Computed values

Ag8Ge in I4/mmm was studied in r²SCAN, where its reflectivity at 450 nm equals 74 %, its reflectivity at 550 nm equals 78 %, its reflectivity at 633 nm equals 82 % and its reflectivity at 650 nm equals 83 %.
KNO2 in Cm was studied in r²SCAN, where its elastic modulus c44 equals 8.4 GPa, its elastic modulus c55 equals 11.2 GPa, its elastic modulus c66 equals 2.9 GPa, its elastic modulus c15 equals 8.6 GPa, its elastic modulus c25 equals -5.4 GPa and its elastic modulus c35 equals 0.7 GPa.
Within r²SCAN+rVV10, C8H8O6Zn in C2/c is found to have a mean Bader atomic volume of zinc of 10.4 Å³, a mean Bader atomic volume of hydrogen of 3.7 Å³, a mean Bader atomic volume of carbon of 9.6 Å³ and a mean Bader atomic volume of oxygen of 15.7 Å³.
Mg3RhZn in Pmmn was studied in r²SCAN, where its real permittivity ε′ at 633 nm equals -10 and its imaginary relative permittivity (2nk) at 633 nm equals 19.
ε-VO(PO4) in Cc was studied in r²SCAN+SOC, where its valence-band spin-splitting energy equals 0.00 meV and its conduction-band spin splitting equals 0.00 meV.
Ba2AgNi3F12 in C2/m was studied in r²SCAN+U, where its n(F 2p) per atom summed over filled states equals 5.7 and its barycentre of the filled part of the F 2p band referenced to the valence band edge E_v equals -3.33 eV.
LaYbOs2Si2 in P4mm was studied in r²SCAN, where its NN Os–Si separation equals 2.42 angstrom, its NN Yb–Os separation equals 2.98 angstrom and its NN La–Os separation equals 3.12 angstrom.
TiNiRhIn in F-43m was studied in r²SCAN, where its average net Bader charge per Ti atom equals 1.45 e, its average net Bader charge per Ni atom equals -0.50 e, its average net Bader charge per Rh atom equals -1.26 e and its average net Bader charge per In atom equals 0.31 e.